crystal	space group	case	method	remark	result
Ta_Mo-V_Se defect pair in a free-standing 2H-MoSe2 monolayer	-	-	rev-vdW-DF2	not checked against measurements	formation energy when neutral (from bcc Ta, bcc Mo and solid Se) 2.41 eV
amorphous In-Zn oxide (In:Zn = 1:1)	-	O atom (bonded to 2 In and 1 Zn; 3.02 Å from the defect) at an O vacancy (charge +2; the missing O was bonded to 4 In; nearest metals In at 2.3 Å, In at 2.3 Å, In at 2.3 Å, In at 2.5 Å and In at 3.3 Å)	HSE06 on r2SCAN geometries	such values missed their lab check; a learned potential made the glass; the structure isn't a minimum in HSE06; includes a lasting rearrangement of the glass	oxygen-17 quadrupolar coupling C_Q 5.40 MHz
bare Pt(111)	-	one impact of a neutral 4 eV Xe atom, incident at 45° from the normal, on a line that passes 1.31 Å from Pt at the top and 1.61 Å from Pt at the top, slab at 0 K	r2SCAN molecular dynamics	not checked against measurements; one trajectory, not a mean	KE of reflected Xe 2.63 eV; kinetic energy of reflected xenon normalised to its impact energy (E/E0) 65.7 %; θ_out of reflected Xe w.r.t. the surface normal 55 deg; Xe scattering angle on reflection (0 = undeflected) 80 deg
Mo	Im-3m	off-center F on Mo's site	r2SCAN + defect scattering theory	-	residual resistivity per atomic percent in the dilute limit 10.4 μΩ cm per at.%